Calculated properties

FePd2Ni5 intermetallic (space group I4/mmm), (1 0 0) slab, 5.5 Å film by DFT (r2SCAN) -> near-Fermi-level density of states (DOS, window half-width ≈ 0.2 eV) 0.926 states/eV per atom, electron spin polarization in an energy window around EF -66.16 %, maximum spin magnetic moment on a single atom 3.294 μ_B
hafnium silver germanide (HfAgGe2) (space group P4/nmm), (1 0 0) slab, 7.7 Å film by hybrid DFT (HSE06) -> near-Fermi-level density of states (DOS, window half-width ≈ 0.2 eV) 0.412 states/eV per atom
ReAl12 intermetallic (space group Im-3), (0 0 1) slab, 3.7 Å film by HSE12s -> near-Fermi-level density of states (DOS, window half-width ≈ 0.2 eV) 0.448 states/eV per atom
full-Heusler ZrNi2Sn, (1 1 0) slab, 8.8 Å film by hybrid DFT (HSE06) -> near-Fermi-level density of states (DOS, window half-width ≈ 0.2 eV) 0.430 states/eV per atom
Hf4ZrC5 (space group I4/mmm) by HSE12s -> near-Fermi-level density of states (DOS, window half-width ≈ 0.2 eV) 0.091 states/eV per atom
Ta4SnC2P (space group P-6m2), (11-20) slab, 8.1 Å film by DFT-PBEsol -> near-Fermi-level density of states (DOS, window half-width ≈ 0.2 eV) 0.594 states/eV per atom
AlB2-type VB2, (10-11) slab, 7.8 Å film by r2SCAN+D3(BJ)-ATM -> near-Fermi-level density of states (DOS, window half-width ≈ 0.2 eV) 0.331 states/eV per atom
tantalum sulfide (Ta3S4) (space group P6_3/m), (0001) slab, 6.6 Å film by N12 -> near-Fermi-level density of states (DOS, window half-width ≈ 0.2 eV) 0.403 states/eV per atom